Simulation summary

[HSE06] cubic Y2O3 [Ia-3], Cu on Y's site, charge 0, spin 1, on the Y site with 6 O at a mean 2.28 Å, about S6 symmetry, nucleus: Y with 6 O at 2.24 to 2.33 Å, 3.97 Å from the atom with the most spin, mean of 6 alike (remark: hardly checked against measurements for such a metal; the isotropic part lacks core polarization): ⁸⁹Y hyperfine A-tensor eigenvalue of smallest magnitude = -0.74 MHz, ⁸⁹Y HFC principal value (middle in magnitude) = -0.78 MHz, largest-magnitude principal value of the ⁸⁹Y hyperfine tensor = -1.91 MHz
[HSE06] HZO [Pc, No. 7], defect pair of an Y substitutional on Zr and a C substitutional on O (Y_Zr–C_O), polar orthorhombic phase, Hf and Zr in alternate (001) planes, charge +2, spin 1/2, on the O site with 2 Hf and 2 Zr at a mean 2.19 Å, about C1 symmetry, nucleus: Y with 7 O at 2.11 to 2.82 Å, part of the defect, 3.3 Å from the atom with the most spin (remark: the isotropic part lacks core polarization): ⁸⁹Y hyperfine A-tensor eigenvalue of smallest magnitude = 0.30 MHz, ⁸⁹Y HFC principal value (middle in magnitude) = 0.46 MHz, largest-magnitude principal value of the ⁸⁹Y hyperfine tensor = 0.52 MHz